{"formula": "Cs2HOCl", "sg": "P21/m, no. 11", "xc": "DFT (r2SCAN)", "average Cs-site bond length (first coordination sphere) [Å]": 3.119}